Formula; Space group; Case; Theory; Remark; Result
amorphous SiO2 with 4.1 OH per nm²; -; "(cyclopentadienyl)trimethoxohafnium adsorbed on a full inhibitor layer of (dimethylamino)trimethylsilane (bound by SiMe3(NMe2) + H* → SiC3H9* + C2H7N; 2.8 per nm²), less one molecule per cell,, 1.45 nm² cell"; ωB97M-V//r2SCAN+rVV10; "not checked against measurements; one patch of a glass that a learned potential made; the slab has a lower form"; adsorption energy for molecular (undissociated) adsorption, negative if favourable -0.85 eV
indium gallium zinc oxide; R3m, no. 160; Rh_{Ga} defect; DFT (r2SCAN); -; "QTAIM charge of the Rh atom with the defect in the +2 charge state 1.73 e; QTAIM charge of the Rh atom with the defect in the +1 charge state 1.60 e; QTAIM charge of the Rh atom with the defect in the 0 charge state 1.37 e; QTAIM charge of the Rh atom with the defect in the -1 charge state 1.00 e"